First-principles data

According to r²SCAN+rVV10, the band of the bend of OH bonded to Si (mixed with the Si-O stretch of OH bonded to Si; bend of OH bonded to B; the highest in wavenumber of 3 such; 2 modes per cell) at the reacting site before the step B-O-H* + HfCl4 → B-O-HfCl3* + HCl (earlier: BCl3 binds at O-H and loses Cl as HCl, then H2O replaces the grafted group's Cl with OH, releasing HCl (twice)) on (101) surface of α-cristobalite SiO$_2$ with 4.9 Q³ silanols/nm² (cell area 1.6 nm²) has a share of the named motion in the band of 26 %.